At the HSE level, Hg2Cd2Se3Te [P3m1] shows a calculated minimum direct band gap of 0.285 eV.

At the LAK level, Mo2Ti2GeSi [P4mm] shows a DOS near EF (about ±0.2 eV) of 0.594 states/eV per atom.

At the r²SCAN level, ZrTa2C3 [P4/nmm] shows a DOS near EF (about ±0.4 eV) of 0.268 states/eV per atom.

According to DFT-LDA, MgSiO3 [P21/m] has a me* of 0.45 mₑ.

According to SCAN+rVV10, LiZrPtGa [F-43m] (+4.5% biaxial strain in the (001) plane, other dimensions held) has an E_strain of 58.02 meV atom⁻¹ and a mean in-plane stress (negative in compression) of 12.32 GPa.

At the MACE-MPA-0 (machine-learned potential) level, GaCuAuLa [R3m] shows a stiffness matrix element C44 of 25.69 GPa, a Voigt-Reuss-Hill Poisson ratio ν_VRH of 0.346, a polycrystalline longitudinal elastic wave velocity vl of 3.421 km/s, a transverse acoustic velocity vT in polycrystalline form of 1.661 km/s and a Debye temperature (elastic) of 199.6 K.

According to PET-OMat-S (machine-learned potential), WC-type NbN (-3% biaxial strain parallel to (10-10), zero out-of-plane strain) has an E_strain of 55.00 meV atom⁻¹ and a mean in-plane stress (negative in compression) of -28.36 GPa.

According to DFT-LDA, VK3Se4 [I-43m] has a V/N of 28 Å³/atom.